Compound, System, Method, Remark, Result
"V-substituted Si3Ge (P-4m2, 2.08% of Si atoms replaced, dopant density 7.5×10²⁰ cm⁻³)", "ordered alloy, periodic array of neutral dopants, site beside 2 Si and 2 Ge, at the undoped r2SCAN lattice, site symmetry mm2, no spin-orbit coupling", LAK on r²SCAN geometries, "not checked against measurements; another form is close in energy, and other methods may prefer it", energy of the conduction valley at 0.33 of the way from Γ to Z relative to the band edge (undoped host) 0.156 eV
amorphous phase of In-Ga-Zn-O with 1:1:2 cation stoichiometry, "O atom (neighbours Ga at 1.86 Å (which has 4 O), Zn at 1.97 Å (4 O), Zn at 2.10 Å (4 O), In at 2.39 Å (6 O)), defect-free, quenched sample 7", LAK ΔSCF on r²SCAN geometries, not checked against measurements; a learned potential made the glass, core-level O 1s binding-energy shift (relative to its element's mean in the defect-free film) 0.46 eV